| compound | case | theory | remark | log10(k/s⁻¹) from the adsorbed state at 250 °C |
|---|---|---|---|---|
| dehydrated a-SiO₂ (1.4 free OH nm⁻², strained and exposed Si) | reaction PH2(tBu) → PH(tBu)* + H* (opening one of the surface's Si-O bonds; PH2(tBu) = (tert-butyl)phosphine), 1.45 nm² cell, gas at 10 Pa | transition-state theory on ωB97M-V//r2SCAN+rVV10 | r2SCAN+rVV10 missed its lab check on sticking probabilities; one patch of a glass that a learned potential made; the slab has a lower form; with estimated vibrations | 0.7 |